Computed values

* Ta4NbIr5 (space group P4/mmm): r2SCAN+SOC (remark: doubtful: it includes the strain energy of another functional's geometry) E_form -0.6 eV/atom
* Ga1 In1 N2 (space group Pm), In-site Pb (site 2 of 3), 1 in 6: LDA (remark: doubtful: it includes the strain energy of another functional's geometry) ΔE_sub 2.1 eV
* tetragonal SiS₂, Si-site Ru, 1 in 8: PBEsol strong optical absorption onset E_onset at 10 μm⁻¹ 1.996 eV, reflectance R at λ = 589 nm 26.57 %, RI at 589 nm 3.011, Im(ñ) at 589 nm 0.561, RI at 193 nm 2.227, Im(ñ) at 193 nm 2.018
* Pb3Hg3SeTe2S3 (space group Cm): PET-OMAD-S (machine-learned potential) E_form -0.2 eV/atom